First-principles data

crystal & system & theory & remark & scissile F–C bond length in the transition structure [Å] & lower limit on the imaginary-mode frequency ν_i at the saddle point [cm^-1] \\
\hline
bare GaAs(110) & etch step CHF3(g) → CHF2 (on 1 As) + F (on 1 Ga) (CHF3 breaking its C-F bond), 1.35 nm² cell & r2SCAN+rVV10 & - & 1.93 & 533 \\
rutile-structured GeO₂ (110) surface without adsorbates & etch step CH3F(g) → CH3 (on 1 O) + F (on 1 Ge) (CH3F breaking its C-F bond), supercell cross-section 1.07 nm² & r2SCAN+rVV10 & sensitive to the slab's thickness & 2.13 & 476 \\